Relaxed structures from a DFT study of Mn substituting for Ti at the coincidence interface of C54 TiSi2(001) with bcc Ta(110)

They can include metastable forms and reference structures, such as a clean host or a free molecule. Learned potentials proposed many of the starting structures, and made any amorphous part.

A slab (MnSi72Ta60Ti35, net moment 3 μB), relaxed in r2SCAN with the first 33 atoms held:
168
Lattice="7.1153 4.1324 0 -7.2 12.3972 0 0 0 33.49" pbc="T T F"
Ta 2.035 4.507 12.971
Ta -0.79 9.544 13.303
Ta -2.353 11.867 13.297
Ta -1.022 14.981 13.343
Ta 0.564 1.54 13.354
Ta 3.406 1.986 13.377
Ta -0.773 4.052 13.422
Ta 4.842 4.965 13.412
Ta -2.115 6.433 13.356
Ta 0.659 7.025 13.376
Ta 3.507 7.469 13.354
Ta -3.633 8.828 13.431
Ta 0.491 12.584 13.43
Ta 2.095 10.055 13.56
Ta -5.242 11.346 13.56
Si 4.44 3.232 15.46
Si -0.367 5.791 15.47
Si -2.848 10.268 15.456
Si -0.292 11.151 15.455
Si 2.057 1.671 15.593
Ti 2.036 4.512 15.587
Si -3.042 7.256 15.608
Si 2.013 7.353 15.588
Si -0.079 14.169 15.589
Si -0.278 2.968 15.663
Ti 6.833 4.409 15.73
Si 4.355 6.055 15.655
Ti -0.439 8.493 15.702
Ti 4.353 8.743 15.731
Ti -2.695 12.928 15.699
Ti 1.993 12.774 15.815
Si 1.973 9.988 16.05
Si -5.097 11.433 16.051
Ta 1.314 2.972 6.508
Ta 4.163 3.527 6.512
Ta -0.099 5.486 6.513
Ta 2.75 6.041 6.508
Ta 5.59 6.573 6.518
Ta -1.557 7.955 6.532
Ta 1.311 8.522 6.531
Ta 4.16 9.089 6.517
Ta -2.995 10.424 6.543
Ta -0.142 10.983 6.543
Ta 2.704 11.539 6.54
Ta -4.448 12.887 6.529
Ta -1.579 13.453 6.53
Ta 1.274 14.002 6.538
Ta -0.18 16.454 6.515
Ta 0.605 1.456 8.72
Ta -0.818 3.963 8.709
Ta 2.032 4.507 8.686
Ta 4.882 5.051 8.708
Ta -2.239 6.445 8.747
Ta 0.606 7.007 8.72
Ta 3.459 7.557 8.721
Ta -0.834 9.474 8.749
Ta -2.303 11.934 8.747
Ta -3.742 14.402 8.718
Ta -0.898 14.964 8.743
Ta -3.698 8.911 8.771
Ta 2.022 10.036 8.766
Ta -5.159 11.373 8.764
Ta 0.561 12.497 8.77
Ta 1.278 2.923 10.995
Ta 4.162 3.523 11.012
Ta 6.998 4.079 11.043
Ta -0.098 5.489 11.017
Ta 2.787 6.09 10.993
Ta 5.591 6.574 11.049
Ta -1.533 7.944 11.043
Ta 4.183 9.069 11.049
Ta -1.605 13.463 11.036
Ta 1.333 8.558 11.07
Ta -3.013 10.414 11.061
Ta -0.126 10.994 11.063
Ta 2.705 11.528 11.111
Ta -4.469 12.851 11.068
Ta 1.272 14.013 11.108
Si 3.285 3.851 17.745
Si 0.79 5.177 17.744
Ti 0.88 2.434 17.834
Si -1.465 3.816 17.816
Si 5.542 5.213 17.81
Ti -1.56 6.552 17.765
Ti 3.196 6.594 17.829
Si 0.837 7.952 17.813
Si -1.627 9.285 17.809
Si -1.503 12.132 17.797
Si -3.97 13.466 17.817
Ti -1.569 14.87 17.753
Si -3.902 7.973 17.905
Si 3.203 9.299 17.948
Ti 0.723 10.726 17.945
Si -6.331 12.126 17.948
Si 0.768 13.453 17.895
Ti -3.854 10.696 17.956
Si 5.645 3.849 19.948
Si -1.621 13.474 19.935
Si 0.832 1.084 20.012
Ti 3.229 2.47 19.964
Si 0.89 3.865 19.959
Si -1.581 5.169 19.962
Si 3.173 5.167 19.951
Ti 0.84 6.558 19.961
Ti 5.588 6.58 19.98
Si 3.25 7.949 20.015
Si -1.506 7.953 19.951
Si -3.96 9.304 20.044
Si 0.79 9.275 19.988
Ti -1.564 10.713 19.965
Ti 3.195 10.704 20.018
Si -3.914 12.141 20.008
Si 0.836 12.117 20.013
Ti 0.809 14.844 20.018
Si -0.303 1.784 22.108
Si 2.004 3.152 22.119
Ti -0.343 4.525 22.127
Ti 4.415 4.514 22.098
Si -2.676 5.894 22.138
Si 2.072 5.906 22.132
Si -0.392 7.229 22.121
Si 4.364 7.244 22.142
Ti -2.722 8.624 22.139
Ti 2.002 8.625 22.115
Si -5.079 10.047 22.125
Si -0.336 10.021 22.085
Si -2.788 11.39 22.119
Si 1.953 11.406 22.087
Ti -5.149 12.78 22.126
Ti -0.391 12.793 22.09
Si -2.74 14.172 22.099
Si -0.446 15.513 22.096
Si 4.373 3.113 24.235
Ti 6.817 4.484 24.223
Ti -0.292 8.686 24.244
Si 2.073 10.088 24.183
Si -0.413 11.391 24.191
Ti 2.012 12.784 24.226
Si -0.32 14.16 24.237
Si 2.078 1.778 24.252
Si -0.332 3.125 24.252
Ti 2.019 4.542 24.346
Si -0.278 5.926 24.268
Si 4.459 5.871 24.262
Si -2.918 7.241 24.26
Si 1.986 7.264 24.294
Ti 4.342 8.623 24.348
Si -2.677 10.013 24.288
Si -5.141 11.383 24.286
Ti -2.727 12.785 24.277
Si -1.859 6.211 26.121
Mn 0.815 10.748 26.152
Si 2.407 8.892 26.262
Si -4.086 13.453 26.349
Ti -1.598 14.738 26.343
Ti 0.817 2.346 26.405
Si -1.465 3.515 26.351
Si 5.587 5.042 26.378
Ti 3.259 6.449 26.405
Ti 0.466 7.17 26.405
Si -1.494 9.535 26.432
Ti -3.893 10.643 26.405
Si -6.314 12.01 26.392
Si -1.342 12.049 26.377
Si 0.794 13.462 26.42
Si 3.314 3.698 26.462
Si -4.217 8.029 26.581
Si 1.308 4.774 26.992

A slab (MnSi72Ta60Ti35, net moment 2.5 μB), relaxed in r2SCAN with the first 33 atoms held:
168
Lattice="7.1153 4.1324 0 -7.2 12.3972 0 0 0 33.49" pbc="T T F"
Ta 2.035 4.507 12.971
Ta -0.79 9.544 13.303
Ta -2.353 11.867 13.297
Ta -1.022 14.981 13.343
Ta 0.564 1.54 13.354
Ta 3.406 1.986 13.377
Ta -0.773 4.052 13.422
Ta 4.842 4.965 13.412
Ta -2.115 6.433 13.356
Ta 0.659 7.025 13.376
Ta 3.507 7.469 13.354
Ta -3.633 8.828 13.431
Ta 0.491 12.584 13.43
Ta 2.095 10.055 13.56
Ta -5.242 11.346 13.56
Si 4.44 3.232 15.46
Si -0.367 5.791 15.47
Si -2.848 10.268 15.456
Si -0.292 11.151 15.455
Si 2.057 1.671 15.593
Ti 2.036 4.512 15.587
Si -3.042 7.256 15.608
Si 2.013 7.353 15.588
Si -0.079 14.169 15.589
Si -0.278 2.968 15.663
Ti 6.833 4.409 15.73
Si 4.355 6.055 15.655
Ti -0.439 8.493 15.702
Ti 4.353 8.743 15.731
Ti -2.695 12.928 15.699
Ti 1.993 12.774 15.815
Si 1.973 9.988 16.05
Si -5.097 11.433 16.051
Ta 1.315 2.972 6.508
Ta 4.163 3.527 6.512
Ta -0.099 5.486 6.513
Ta 2.75 6.041 6.508
Ta 5.59 6.573 6.518
Ta -1.556 7.955 6.532
Ta 1.312 8.522 6.531
Ta 4.16 9.088 6.517
Ta -2.995 10.424 6.543
Ta -0.142 10.983 6.543
Ta 2.704 11.539 6.54
Ta -4.447 12.886 6.529
Ta -1.579 13.453 6.53
Ta 1.275 14.001 6.538
Ta -0.18 16.454 6.515
Ta 0.606 1.456 8.72
Ta -0.817 3.963 8.709
Ta 2.033 4.506 8.686
Ta 4.882 5.05 8.708
Ta -2.238 6.444 8.747
Ta 0.606 7.007 8.72
Ta 3.46 7.557 8.721
Ta -0.834 9.474 8.749
Ta -2.303 11.934 8.747
Ta -3.742 14.402 8.718
Ta -0.898 14.964 8.743
Ta -3.697 8.911 8.771
Ta 2.022 10.036 8.767
Ta -5.158 11.373 8.764
Ta 0.561 12.496 8.77
Ta 1.278 2.922 10.995
Ta 4.162 3.523 11.012
Ta 6.998 4.078 11.043
Ta -0.097 5.489 11.016
Ta 2.787 6.09 10.993
Ta 5.591 6.574 11.049
Ta -1.533 7.944 11.042
Ta 4.183 9.068 11.049
Ta -1.604 13.462 11.037
Ta 1.333 8.558 11.07
Ta -3.012 10.413 11.061
Ta -0.126 10.993 11.063
Ta 2.705 11.528 11.111
Ta -4.468 12.851 11.069
Ta 1.273 14.013 11.108
Si 3.285 3.85 17.74
Si 0.789 5.179 17.743
Ti -1.569 14.869 17.747
Ti 0.88 2.434 17.832
Si -1.466 3.816 17.82
Si 5.539 5.215 17.805
Ti -1.559 6.551 17.768
Ti 3.194 6.596 17.826
Si 0.838 7.955 17.815
Si -1.626 9.282 17.811
Si -1.501 12.126 17.795
Si -3.969 13.465 17.813
Si -3.9 7.97 17.907
Si -6.329 12.123 17.945
Si 0.768 13.45 17.899
Si 3.203 9.302 17.951
Ti -3.852 10.692 17.951
Ti 0.727 10.724 17.954
Si 5.651 3.848 19.934
Si 3.167 5.167 19.936
Si -1.611 13.473 19.931
Si 0.826 1.083 20.006
Ti 3.228 2.469 19.955
Si 0.884 3.863 19.959
Si -1.582 5.167 19.967
Ti 0.839 6.559 19.964
Ti 5.587 6.573 19.983
Si -1.502 7.95 19.953
Si 3.245 7.951 20.015
Si -3.961 9.304 20.039
Si 0.79 9.277 20.005
Ti -1.561 10.709 19.969
Ti 3.196 10.704 20.026
Si -3.908 12.139 19.993
Si 0.839 12.116 20.026
Ti 0.812 14.85 20.019
Si -0.289 1.778 22.127
Si 1.99 3.139 22.108
Ti -0.344 4.504 22.134
Ti 4.412 4.503 22.067
Si -2.671 5.903 22.15
Si 2.073 5.905 22.124
Si -0.386 7.231 22.136
Si 4.374 7.244 22.133
Ti -2.727 8.626 22.132
Ti 2.009 8.629 22.135
Si -5.091 10.041 22.127
Si -0.346 10.017 22.111
Si -2.788 11.388 22.1
Si 1.955 11.398 22.108
Ti -5.144 12.792 22.102
Ti -0.394 12.803 22.101
Si -2.725 14.182 22.074
Si -0.457 15.516 22.099
Mn 6.816 4.468 24.093
Si 2.104 1.782 24.244
Si 4.355 3.099 24.206
Si 4.48 5.848 24.204
Si 2.057 10.084 24.227
Si -5.171 11.405 24.235
Si -0.405 11.402 24.214
Ti -2.778 12.79 24.239
Ti 1.975 12.793 24.247
Si -0.355 14.17 24.227
Si -0.301 3.119 24.262
Ti 2.059 4.539 24.333
Si -0.241 5.902 24.265
Si 2.013 7.248 24.295
Si -2.934 7.262 24.25
Ti 4.385 8.604 24.347
Ti -0.297 8.672 24.279
Si -2.725 10.02 24.278
Si -1.809 6.275 26.068
Si 5.738 5.022 26.223
Si 2.471 8.831 26.278
Si -6.464 12.083 26.265
Si -1.464 12.062 26.32
Ti -1.61 14.781 26.32
Ti 0.849 2.339 26.409
Si -1.422 3.483 26.377
Ti 3.358 6.406 26.363
Ti 0.533 7.115 26.414
Si -1.62 9.503 26.424
Ti -3.967 10.75 26.363
Ti 0.784 10.716 26.354
Si -4.057 13.476 26.367
Si 0.739 13.487 26.421
Si 3.317 3.643 26.453
Si -4.276 8.167 26.653
Si 1.35 4.764 26.99

A slab (MnSi72Ta60Ti35, net moment 2.5 μB), relaxed in r2SCAN with the first 33 atoms held:
168
Lattice="7.1153 4.1324 0 -7.2 12.3972 0 0 0 33.49" pbc="T T F"
Ta 2.035 4.507 12.971
Ta -0.79 9.544 13.303
Ta -2.353 11.867 13.297
Ta -1.022 14.981 13.343
Ta 0.564 1.54 13.354
Ta 3.406 1.986 13.377
Ta -0.773 4.052 13.422
Ta 4.842 4.965 13.412
Ta -2.115 6.433 13.356
Ta 0.659 7.025 13.376
Ta 3.507 7.469 13.354
Ta -3.633 8.828 13.431
Ta 0.491 12.584 13.43
Ta 2.095 10.055 13.56
Ta -5.242 11.346 13.56
Si 4.44 3.232 15.46
Si -0.367 5.791 15.47
Si -2.848 10.268 15.456
Si -0.292 11.151 15.455
Si 2.057 1.671 15.593
Ti 2.036 4.512 15.587
Si -3.042 7.256 15.608
Si 2.013 7.353 15.588
Si -0.079 14.169 15.589
Si -0.278 2.968 15.663
Ti 6.833 4.409 15.73
Si 4.355 6.055 15.655
Ti -0.439 8.493 15.702
Ti 4.353 8.743 15.731
Ti -2.695 12.928 15.699
Ti 1.993 12.774 15.815
Si 1.973 9.988 16.05
Si -5.097 11.433 16.051
Ta 1.314 2.972 6.508
Ta 4.163 3.527 6.512
Ta -0.099 5.486 6.513
Ta 2.75 6.041 6.508
Ta 5.59 6.573 6.518
Ta -1.557 7.955 6.532
Ta 1.311 8.522 6.531
Ta 4.16 9.088 6.517
Ta -2.995 10.424 6.543
Ta -0.142 10.983 6.543
Ta 2.704 11.539 6.54
Ta -4.448 12.887 6.53
Ta -1.579 13.453 6.53
Ta 1.274 14.001 6.538
Ta -0.18 16.454 6.515
Ta 0.605 1.456 8.72
Ta -0.818 3.963 8.71
Ta 2.032 4.506 8.686
Ta 4.882 5.051 8.708
Ta -2.239 6.445 8.747
Ta 0.606 7.007 8.72
Ta 3.459 7.557 8.721
Ta -0.834 9.474 8.749
Ta -2.303 11.934 8.747
Ta -3.742 14.402 8.718
Ta -0.898 14.964 8.743
Ta -3.698 8.911 8.771
Ta 2.022 10.036 8.767
Ta -5.159 11.373 8.764
Ta 0.561 12.497 8.77
Ta 1.278 2.922 10.995
Ta 4.162 3.522 11.012
Ta 6.998 4.079 11.043
Ta -0.098 5.489 11.017
Ta 2.787 6.09 10.994
Ta 5.591 6.574 11.049
Ta -1.533 7.944 11.042
Ta 4.183 9.068 11.049
Ta -1.605 13.463 11.037
Ta 1.332 8.558 11.07
Ta -3.012 10.414 11.061
Ta -0.126 10.993 11.063
Ta 2.705 11.528 11.111
Ta -4.469 12.851 11.069
Ta 1.272 14.013 11.108
Si 3.286 3.856 17.741
Si 0.791 5.18 17.744
Ti -1.571 14.869 17.749
Ti 0.881 2.435 17.838
Si -1.465 3.816 17.819
Si 5.544 5.214 17.812
Ti -1.557 6.55 17.759
Ti 3.197 6.596 17.833
Si 0.841 7.952 17.814
Si -1.628 9.283 17.804
Si -1.505 12.124 17.79
Si -3.969 13.465 17.811
Si -3.896 7.967 17.902
Ti -3.856 10.692 17.95
Si 0.765 13.451 17.893
Si 3.201 9.302 17.954
Ti 0.724 10.722 17.95
Si -6.331 12.123 17.951
Si 5.644 3.848 19.94
Si -1.496 7.946 19.937
Si -1.619 13.469 19.92
Si 0.833 1.081 20.015
Ti 3.227 2.472 19.95
Si 0.892 3.866 19.965
Si -1.581 5.172 19.96
Si 3.172 5.171 19.952
Ti 0.84 6.559 19.967
Ti 5.59 6.581 19.989
Si 3.249 7.953 20.024
Si -3.97 9.303 20.03
Si 0.794 9.275 20
Ti -1.56 10.706 19.958
Ti 3.194 10.711 20.029
Si -3.92 12.138 19.995
Si 0.843 12.115 20.017
Ti 0.807 14.833 20.023
Si -0.292 1.788 22.121
Si 2.008 3.141 22.128
Ti -0.342 4.527 22.134
Ti 4.422 4.521 22.092
Si -2.675 5.894 22.133
Si 2.07 5.91 22.14
Si -0.386 7.23 22.128
Ti -2.722 8.635 22.099
Ti 2.007 8.647 22.137
Si -5.078 10.015 22.147
Si -0.335 10.028 22.097
Si -2.802 11.365 22.075
Si 1.935 11.391 22.119
Ti -5.139 12.764 22.124
Ti -0.407 12.771 22.081
Si -2.742 14.184 22.056
Si -0.43 15.522 22.094
Si 4.369 7.26 22.154
Mn 1.981 12.745 24.145
Si 4.396 3.102 24.215
Ti 6.854 4.474 24.242
Si 4.457 5.877 24.243
Si -3 7.304 24.174
Si -2.671 10.036 24.247
Si 2.01 10.069 24.235
Si -0.422 11.396 24.229
Ti -2.713 12.789 24.179
Si -0.324 14.153 24.186
Si 2.138 1.755 24.272
Si -0.284 3.125 24.256
Ti 2.03 4.535 24.348
Si -0.284 5.902 24.283
Si 1.988 7.27 24.293
Ti -0.326 8.669 24.261
Si -5.086 11.376 24.252
Ti 4.353 8.645 24.375
Si -1.904 6.471 26.05
Si 2.447 8.869 26.306
Si -1.555 12.084 26.343
Si 0.865 13.448 26.266
Ti -1.502 14.779 26.309
Ti 0.862 2.287 26.392
Si -1.422 3.406 26.356
Si 3.368 3.695 26.445
Si 5.549 5.047 26.362
Ti 3.274 6.437 26.388
Ti 0.511 7.101 26.398
Si -4.188 8.063 26.428
Si -1.617 9.408 26.413
Ti -3.881 10.663 26.392
Ti 0.755 10.747 26.36
Si -6.216 11.913 26.351
Si -3.871 13.389 26.375
Si 1.357 4.72 27

A slab (MnSi72Ta60Ti35, net moment 2.5 μB), relaxed in r2SCAN with the first 33 atoms held:
168
Lattice="7.1153 4.1324 0 -7.2 12.3972 0 0 0 33.49" pbc="T T F"
Ta 2.035 4.507 12.971
Ta -0.79 9.544 13.303
Ta -2.353 11.867 13.297
Ta -1.022 14.981 13.343
Ta 0.564 1.54 13.354
Ta 3.406 1.986 13.377
Ta -0.773 4.052 13.422
Ta 4.842 4.965 13.412
Ta -2.115 6.433 13.356
Ta 0.659 7.025 13.376
Ta 3.507 7.469 13.354
Ta -3.633 8.828 13.431
Ta 0.491 12.584 13.43
Ta 2.095 10.055 13.56
Ta -5.242 11.346 13.56
Si 4.44 3.232 15.46
Si -0.367 5.791 15.47
Si -2.848 10.268 15.456
Si -0.292 11.151 15.455
Si 2.057 1.671 15.593
Ti 2.036 4.512 15.587
Si -3.042 7.256 15.608
Si 2.013 7.353 15.588
Si -0.079 14.169 15.589
Si -0.278 2.968 15.663
Ti 6.833 4.409 15.73
Si 4.355 6.055 15.655
Ti -0.439 8.493 15.702
Ti 4.353 8.743 15.731
Ti -2.695 12.928 15.699
Ti 1.993 12.774 15.815
Si 1.973 9.988 16.05
Si -5.097 11.433 16.051
Ta 1.314 2.972 6.508
Ta 4.163 3.527 6.512
Ta -0.099 5.486 6.513
Ta 2.75 6.041 6.508
Ta 5.59 6.573 6.518
Ta -1.557 7.955 6.533
Ta 1.311 8.522 6.531
Ta 4.16 9.089 6.517
Ta -2.995 10.424 6.543
Ta -0.142 10.983 6.543
Ta 2.704 11.54 6.54
Ta -4.448 12.886 6.53
Ta -1.58 13.453 6.53
Ta 1.274 14.002 6.538
Ta -0.181 16.454 6.515
Ta 0.605 1.457 8.72
Ta -0.818 3.963 8.709
Ta 2.032 4.507 8.686
Ta 4.882 5.051 8.708
Ta -2.239 6.445 8.747
Ta 0.606 7.007 8.72
Ta 3.459 7.557 8.721
Ta -0.834 9.474 8.75
Ta -2.303 11.934 8.747
Ta -3.742 14.402 8.718
Ta -0.898 14.964 8.743
Ta -3.698 8.911 8.771
Ta 2.022 10.036 8.767
Ta -5.159 11.373 8.764
Ta 0.56 12.497 8.77
Ta 1.278 2.922 10.995
Ta 4.162 3.523 11.012
Ta 6.998 4.079 11.044
Ta -0.097 5.489 11.017
Ta 2.787 6.09 10.993
Ta 5.591 6.574 11.049
Ta -1.533 7.944 11.043
Ta 4.183 9.068 11.049
Ta -1.605 13.462 11.037
Ta 1.333 8.558 11.071
Ta -3.012 10.414 11.061
Ta -0.126 10.993 11.063
Ta 2.705 11.528 11.111
Ta -4.469 12.851 11.069
Ta 1.272 14.013 11.108
Si 3.287 3.855 17.744
Si 0.79 5.18 17.748
Ti -1.568 14.87 17.747
Ti 0.881 2.437 17.83
Si -1.464 3.817 17.818
Si 5.542 5.217 17.808
Ti -1.559 6.55 17.766
Ti 3.196 6.596 17.835
Si 0.839 7.952 17.82
Si -1.626 9.28 17.815
Si -1.5 12.123 17.788
Si -3.969 13.467 17.809
Si -3.9 7.965 17.904
Ti -3.854 10.692 17.95
Si -6.333 12.125 17.943
Si 0.769 13.45 17.893
Si 3.2 9.297 17.953
Ti 0.726 10.72 17.951
Si 5.64 3.849 19.943
Si -1.619 13.469 19.917
Si 0.826 1.086 19.998
Ti 3.223 2.466 19.954
Si 0.891 3.867 19.957
Si -1.58 5.17 19.965
Si 3.171 5.165 19.956
Ti 0.838 6.559 19.975
Ti 5.586 6.582 19.984
Si -1.498 7.949 19.954
Si 3.246 7.949 20.029
Si -3.962 9.302 20.032
Si 0.789 9.274 20.006
Ti -1.559 10.712 19.971
Ti 3.195 10.703 20.025
Si -3.91 12.142 19.989
Si 0.839 12.115 20.013
Ti 0.808 14.845 20.009
Si -0.298 1.791 22.1
Si 2.023 3.151 22.12
Ti -0.338 4.524 22.131
Ti 4.426 4.508 22.101
Si -2.671 5.884 22.145
Si 2.071 5.905 22.146
Ti -2.731 8.642 22.118
Ti 2.005 8.633 22.145
Si -5.074 10.044 22.113
Si -0.358 10.013 22.12
Si -2.797 11.383 22.116
Si 1.944 11.389 22.091
Ti -5.143 12.776 22.096
Ti -0.402 12.795 22.078
Si -2.726 14.18 22.069
Si -0.452 15.511 22.084
Si -0.39 7.227 22.151
Si 4.372 7.256 22.165
Mn -2.751 12.812 24.077
Si 2.147 1.746 24.223
Si 4.432 3.091 24.208
Ti 6.866 4.494 24.208
Si -2.986 7.266 24.191
Si 2.007 10.094 24.239
Si -5.167 11.369 24.249
Si -0.43 11.422 24.188
Ti 1.94 12.771 24.218
Si -0.308 14.184 24.215
Si -0.245 3.116 24.251
Si -0.278 5.876 24.285
Si 4.49 5.868 24.254
Si 1.997 7.251 24.294
Ti -0.332 8.661 24.31
Si -2.763 10.003 24.261
Ti 2.062 4.526 24.365
Ti 4.356 8.629 24.39
Si -1.869 6.548 26.074
Si -1.702 12.117 26.208
Si 2.349 8.849 26.281
Ti 0.676 10.789 26.34
Si -3.793 13.351 26.25
Ti -1.547 14.755 26.334
Ti 0.95 2.255 26.371
Si -1.378 3.338 26.352
Si 3.478 3.726 26.441
Si 5.704 4.985 26.443
Ti 3.32 6.469 26.388
Ti 0.582 6.926 26.415
Si -1.661 9.498 26.4
Ti -3.952 10.688 26.406
Si -6.315 11.964 26.375
Si 0.798 13.506 26.4
Si -4.194 8.072 26.545
Si 1.484 4.664 27.09

A slab (MnSi72Ta60Ti35, net moment 2.6 μB), relaxed in r2SCAN with the first 33 atoms held:
168
Lattice="7.1153 4.1324 0 -7.2 12.3972 0 0 0 33.49" pbc="T T F"
Ta 2.035 4.507 12.971
Ta -0.79 9.544 13.303
Ta -2.353 11.867 13.297
Ta -1.022 14.981 13.343
Ta 0.564 1.54 13.354
Ta 3.406 1.986 13.377
Ta -0.773 4.052 13.422
Ta 4.842 4.965 13.412
Ta -2.115 6.433 13.356
Ta 0.659 7.025 13.376
Ta 3.507 7.469 13.354
Ta -3.633 8.828 13.431
Ta 0.491 12.584 13.43
Ta 2.095 10.055 13.56
Ta -5.242 11.346 13.56
Si 4.44 3.232 15.46
Si -0.367 5.791 15.47
Si -2.848 10.268 15.456
Si -0.292 11.151 15.455
Si 2.057 1.671 15.593
Ti 2.036 4.512 15.587
Si -3.042 7.256 15.608
Si 2.013 7.353 15.588
Si -0.079 14.169 15.589
Si -0.278 2.968 15.663
Ti 6.833 4.409 15.73
Si 4.355 6.055 15.655
Ti -0.439 8.493 15.702
Ti 4.353 8.743 15.731
Ti -2.695 12.928 15.699
Ti 1.993 12.774 15.815
Si 1.973 9.988 16.05
Si -5.097 11.433 16.051
Ta 1.314 2.972 6.507
Ta 4.163 3.527 6.511
Ta -0.099 5.486 6.513
Ta 2.75 6.041 6.508
Ta 5.59 6.573 6.518
Ta -1.557 7.955 6.533
Ta 1.312 8.522 6.531
Ta 4.16 9.089 6.517
Ta -2.995 10.424 6.543
Ta -0.142 10.983 6.543
Ta 2.704 11.54 6.54
Ta -4.448 12.887 6.53
Ta -1.579 13.453 6.53
Ta 1.275 14.001 6.538
Ta -0.18 16.454 6.515
Ta 0.605 1.456 8.72
Ta -0.817 3.963 8.709
Ta 2.033 4.507 8.686
Ta 4.882 5.051 8.707
Ta -2.239 6.445 8.747
Ta 0.606 7.007 8.72
Ta 3.459 7.557 8.721
Ta -0.834 9.474 8.75
Ta -2.303 11.934 8.748
Ta -3.742 14.402 8.718
Ta -0.898 14.964 8.743
Ta -3.698 8.911 8.771
Ta 2.022 10.036 8.767
Ta -5.159 11.373 8.764
Ta 0.561 12.497 8.77
Ta 1.278 2.922 10.995
Ta 4.162 3.523 11.012
Ta 6.998 4.079 11.043
Ta -0.097 5.489 11.016
Ta 2.787 6.09 10.993
Ta 5.591 6.574 11.049
Ta -1.533 7.944 11.043
Ta 4.183 9.068 11.049
Ta -1.605 13.463 11.037
Ta 1.333 8.558 11.071
Ta -3.012 10.414 11.061
Ta -0.126 10.993 11.063
Ta 2.705 11.528 11.111
Ta -4.469 12.851 11.069
Ta 1.272 14.013 11.108
Si 3.287 3.847 17.743
Si 0.791 5.173 17.739
Ti 0.879 2.431 17.839
Si -1.469 3.807 17.815
Si 5.54 5.21 17.812
Ti -1.56 6.549 17.761
Ti 3.192 6.592 17.823
Si 0.835 7.956 17.806
Si -1.63 9.286 17.8
Si -1.501 12.134 17.797
Si -3.968 13.466 17.817
Ti -1.567 14.871 17.756
Si -3.9 7.976 17.904
Si 3.206 9.301 17.946
Ti 0.725 10.732 17.947
Si 0.771 13.458 17.902
Ti -3.851 10.697 17.951
Si -6.324 12.125 17.954
Si 3.172 5.165 19.939
Ti 0.838 6.557 19.946
Si -1.505 7.95 19.937
Si -1.613 13.472 19.946
Si 0.829 1.085 20.024
Ti 3.234 2.469 19.964
Si 5.659 3.845 19.954
Si 0.891 3.863 19.966
Si -1.575 5.165 19.955
Ti 5.593 6.575 19.988
Si 3.242 7.945 19.999
Si -3.971 9.309 20.032
Si 0.783 9.277 19.982
Ti -1.565 10.709 19.96
Ti 3.191 10.705 20.013
Si -3.907 12.14 20.005
Si 0.832 12.117 20.026
Ti 0.802 14.852 20.036
Si 2.005 3.133 22.117
Ti -0.354 4.516 22.137
Ti 4.414 4.504 22.08
Si -2.683 5.88 22.118
Si 2.058 5.904 22.107
Si -0.391 7.212 22.11
Si 4.373 7.262 22.136
Ti -2.723 8.63 22.103
Ti 2.004 8.634 22.098
Si -5.078 10.044 22.127
Si -0.345 10.015 22.084
Si -2.779 11.386 22.106
Si 1.957 11.388 22.098
Ti -5.135 12.79 22.122
Ti -0.382 12.797 22.115
Si -2.722 14.18 22.096
Si -0.312 1.77 22.159
Si -0.438 15.545 22.155
Si 4.348 5.868 24.151
Si -2.961 7.246 24.165
Si 1.941 7.279 24.226
Ti -0.323 8.644 24.222
Si 2.048 10.04 24.227
Si -5.132 11.384 24.248
Si -0.363 11.367 24.217
Ti 1.993 12.78 24.23
Si 2.124 1.76 24.258
Si -0.218 3.146 24.261
Si 4.405 3.138 24.27
Ti 2.031 4.525 24.327
Si -0.29 5.899 24.296
Ti 4.363 8.632 24.328
Si -2.67 9.984 24.272
Ti -2.717 12.774 24.261
Si -0.307 14.168 24.269
Ti 6.8 4.52 24.358
Si -1.877 6.473 26.065
Mn 3.158 6.48 26.131
Si 5.508 6.727 26.085
Si 2.56 8.831 26.293
Si -1.409 11.97 26.312
Ti 0.933 2.362 26.421
Ti 0.535 7.161 26.407
Si -1.55 9.313 26.434
Ti -3.849 10.666 26.367
Ti 0.823 10.671 26.382
Si -6.083 11.989 26.418
Si 0.823 13.432 26.428
Si -3.994 13.496 26.367
Ti -1.581 14.727 26.374
Si 3.456 3.791 26.478
Si -4.152 8.072 26.56
Si 1.474 4.842 27.018
Si 6.215 4.671 27.077
